Computed values

When In2ScAlN4 (Cm) (-2% uniaxial strain along [100]) is calculated with r²SCAN+rVV10, the hole effective mass m<sub>h</sub>* harmonically averaged over directions is 1.206 m_0, the total energy per atom referenced to zero strain is 3.194 meV per atom and the applied uniaxial stress (σ > 0 for tension) is -3.571 GPa.
When trigonal Mo<sub>4</sub>SeTe<sub>7</sub> (P3m1) ((0001) biaxial strain, ε = +1%) is calculated with rev-vdW-DF2, the hole effective mass m<sub>h</sub>* harmonically averaged over directions is 1.320 m_0, the total energy per atom referenced to zero strain is 2.239 meV per atom and the average in-plane normal stress (+ tensile, − compressive) is 1.514 GPa.
When BaB2ZrO6 (R-3) (-3% biaxial strain in the (0001) plane, other dimensions held) is calculated with PW91 (remark: doubtful), the hole effective mass m<sub>h</sub>* harmonically averaged over directions is 7.672 m_0.
When tetragonal Zr<sub>2</sub>SrBaO<sub>6</sub> (P4/mmm) (ε_[100] = +0.8%, uniaxial) is calculated with DFT (PBEsol) (remark: doubtful), the hole effective mass m<sub>h</sub>* harmonically averaged over directions is 1.229 m_0.
When TiSiO4 (P-421m) is calculated with mBJ, the hole effective mass m<sub>h</sub>* harmonically averaged over directions is 2.088 m_0.
When NaAs (P212121) (at 2 GPa) is calculated with TPSS, the hole effective mass m<sub>h</sub>* harmonically averaged over directions is 0.634 m_0.
We ran PBE+D3(BJ) on SiO2 (Cc) (at 4 GPa) (remark: doubtful) and found that its hole effective mass m<sub>h</sub>* harmonically averaged over directions is 2.936 m_0.
When cubic TiSrO<sub>3</sub> is calculated with PBE+U (remark: doubtful), the hole effective mass m<sub>h</sub>* harmonically averaged over directions is 1.167 m_0.
When 27R-SiC (ε_[11-20] = +0.8%, uniaxial) is calculated with DFT (PBEsol), the hole effective mass m<sub>h</sub>* harmonically averaged over directions is 0.627 m_0, the total energy per atom referenced to zero strain is 0.890 meV per atom and the applied uniaxial stress (σ > 0 for tension) is 3.660 GPa. In experiments on unstrained SiC (α, hexagonal, P63mc), the hole mass is 1 m_e.
We ran DFT (r2SCAN) on AlGa3O6 (R3) and found that its hole effective mass m<sub>h</sub>* harmonically averaged over directions is 1.460 m_0.
When tetragonal CSi<sub>9</sub> (I-4) is calculated with DFT (PBE), the hole effective mass m<sub>h</sub>* harmonically averaged over directions is 0.343 m_0.
We ran LAK on trigonal Zr<sub>2</sub>HfPb<sub>3</sub>O<sub>9</sub> (P3m1) (+3% equibiaxial strain in (0001), other strain components zero) and found that its hole effective mass m<sub>h</sub>* harmonically averaged over directions is 1.852 m_0, its total energy per atom referenced to zero strain is 25.64 meV per atom and its average in-plane normal stress (+ tensile, − compressive) is 8.952 GPa.
We ran GLLB-SC on a sheet of SnS (remark: doubtful) and found that its hole effective mass m<sub>h</sub>* harmonically averaged over directions is 0.181 m_0.
When a sheet of GeSSe (constrained to the SnSSe lattice) is calculated with GLLB-SC, the hole effective mass m<sub>h</sub>* harmonically averaged over directions is 0.479 m_0.
When anti-K2NiF4-type Sr<sub>4</sub>P<sub>2</sub>O is calculated with DFT (PBE), the hole effective mass m<sub>h</sub>* harmonically averaged over directions is 0.626 m_0.
When monoclinic NbBiAlLiO<sub>6</sub> (Pm) is calculated with DFT (PBEsol) (remark: doubtful), the hole effective mass m<sub>h</sub>* harmonically averaged over directions is 1.614 m_0.
We ran DFT (PBE) on AgReS4 (I41/amd) and found that its hole effective mass m<sub>h</sub>* harmonically averaged over directions is 1.951 m_0.
We ran DFT (LDA) on cubic InScN<sub>2</sub> (Fd-3m) and found that its hole effective mass m<sub>h</sub>* harmonically averaged over directions is 0.626 m_0.
When corundum-type In<sub>2</sub>O<sub>3</sub> (R-3c) (under +4.5% shear between [1-100] and [0001]) is calculated with DFT (LDA) (remark: doubtful), the hole effective mass m<sub>h</sub>* harmonically averaged over directions is 1.550 m_0.
We ran mBJ on orthorhombic Zr<sub>2</sub>LaKO<sub>6</sub> (Pmm2) (remark: doubtful) and found that its hole effective mass m<sub>h</sub>* harmonically averaged over directions is 2.381 m_0.
We ran DFT (PBEsol) on α-LiH<sub>2</sub>N and found that its hole effective mass m<sub>h</sub>* harmonically averaged over directions is 4.031 m_0.
We ran DFT (PBEsol) on rhombohedral GaSc<sub>3</sub>O<sub>6</sub> (R3) ((11-20) biaxial strain, ε = +1.5%) (remark: doubtful) and found that its hole effective mass m<sub>h</sub>* harmonically averaged over directions is 1.362 m_0.
When ScIn3O6 (Cm) (on the lattice of ScGa3O6) is calculated with TPSS, the hole effective mass m<sub>h</sub>* harmonically averaged over directions is 1.548 m_0.
When tetragonal MgCl<sub>2</sub> (P4<sub>2</sub>/mnm) ((001) biaxial strain, ε = -2%) is calculated with PBEsol+D3, the hole effective mass m<sub>h</sub>* harmonically averaged over directions is 1.325 m_0, the total energy per atom referenced to zero strain is 4.328 meV per atom and the average in-plane normal stress (+ tensile, − compressive) is -1.602 GPa.
When orthorhombic TaVO<sub>4</sub> (Cmc2<sub>1</sub>) is calculated with DFT (PBE) (remark: not the ground state; doubtful), the hole effective mass m<sub>h</sub>* harmonically averaged over directions is 5.959 m_0 and the largest local magnetic moment (spin contribution) is 1.535 Bohr magnetons.
When monoclinic GeSi<sub>2</sub>O<sub>6</sub> (C2) (ε_[100] = +2.4%, uniaxial) is calculated with DFT (PBE) (remark: doubtful), the hole effective mass m<sub>h</sub>* harmonically averaged over directions is 3.229 m_0.
When Zn3CdSn2O8 (Pm) is calculated with AM05, the hole effective mass m<sub>h</sub>* harmonically averaged over directions is 1.218 m_0.
We ran PBE+D3 on hexagonal SnSi<sub>4</sub>C<sub>7</sub> (P-6) (remark: doubtful: the gap is so narrow that the bands may be inverted) and found that its hole effective mass m<sub>h</sub>* harmonically averaged over directions is 0.114 m_0.
When monoclinic Na<sub>6</sub>SiWO<sub>8</sub> (P2) ((100) biaxial strain, ε = -0.5%) is calculated with DFT (LDA) (remark: doubtful), the hole effective mass m<sub>h</sub>* harmonically averaged over directions is 2.796 m_0.
We ran GFN1-xTB (tight binding) on hexagonal BN (under +1.12% shear between [11-20] and [1-100]) (remark: doubtful) and found that its hole effective mass m<sub>h</sub>* harmonically averaged over directions is 1.251 m_0.
We ran DFT (PBE) on SnGe5N8 (F-43m) (+1.6% uniaxial strain along [001], other dimensions held) (remark: doubtful) and found that its hole effective mass m<sub>h</sub>* harmonically averaged over directions is 0.960 m_0.
When rhombohedral MoWS<sub>4</sub> (R3m) (+3% equibiaxial strain in (0001), other strain components zero) is calculated with DFT (LDA), the hole effective mass m<sub>h</sub>* harmonically averaged over directions is 0.586 m_0.